compound  space group  case  functional  electron affinity [eV]
LiGaSe2  R3m  (11-20) surface, 10.1 Å film  GGA-PBE  4.58